We ran ωB97M(2) with measured sublimation enthalpies on the reaction 4/3 RuOF4(g) + 2/3 Si2H6(g) → Ru(s) + 1/3 RuO4(g) + 4/3 SiF4(g) + 2 H2(g) (remark: the same calculation in ωB97M-V missed its lab check) and found that its reaction enthalpy at 298 K is -12.41 eV.

When the reaction Ir(CH2CHCHCH2)Cp(g) + 15/2 chd(g) → Ir(s) + 17/2 C6H6(g) + 4 H2(g) + 3 CH4(g) (chd: 1,3-cyclohexadiene) is calculated with CCSD(T) with measured sublimation enthalpies, the reaction enthalpy at 298 K is -5.73 eV.

When the reaction 1/2 [RhCl(PF3)2]2(g) + 1/2 HCHO(g) → Rh(s) + 2 PF3(g) + 1/2 CO(g) + HCl(g) is calculated with ωB97M(2) with measured sublimation enthalpies (remark: the same calculation in ωB97M-V missed its lab check), the reaction enthalpy at 298 K is 1.08 eV.

We ran ωB97M(2) with measured sublimation enthalpies and rev-vdW-DF2's formation energy of the solid on the reaction NbCp(CO)4(g) + 2 SiH3N(CH3)2(g) → NbSi2(s) + 2 CH3NCH2(g) + 5/3 CH3CCH(g) + 4 CO(g) + 19/6 H2(g) (remark: the same calculation in ωB97M-V missed its lab check) and found that its reaction enthalpy at 298 K is 5.23 eV.

We ran CCSD(T) with measured sublimation enthalpies on the reaction Mo(PhEt)2(g) + 1/4 (CH3)3CNH2(g) → Mo(s) + 11/2 CH3CCH(g) + 1/4 CH3CN(g) (PhEt: ethylbenzene) and found that its reaction enthalpy at 298 K is 9.05 eV.

When the reaction MoH2Cp2(g) + 5 SiH2Cl2(g) → MoSi2(s) + 3 SiCl2(g) + 5 C2H2(g) + 4 H2(g) + 4 HCl(g) is calculated with ωB97M-V with measured sublimation enthalpies and rev-vdW-DF2's formation energy of the solid (remark: this method missed its lab check), the reaction enthalpy at 298 K is 14.99 eV.

When RhAl deposition via Rh(CH2CHCH2)3(g) + Al(CH3)3(g) → RhAl(s) + 2 CH3CHCH2(g) + 3 C2H4(g) is calculated with ωB97M(2) with measured sublimation enthalpies and rev-vdW-DF2's formation energy of the solid (remark: the same calculation in ωB97M-V missed its lab check), the reaction enthalpy at 298 K is -1.68 eV.

We ran ωB97M-V with measured sublimation enthalpies and rev-vdW-DF2's formation energy of the solid on the reaction Ti(N(CH3)2)3Cp(g) + 2 SiCl4(g) + 5 H2(g) → TiSi2(s) + 3 CH3NCH2(g) + 5/2 C2H4(g) + 8 HCl(g) (remark: this method missed its lab check) and found that its reaction enthalpy at 298 K is 9.18 eV.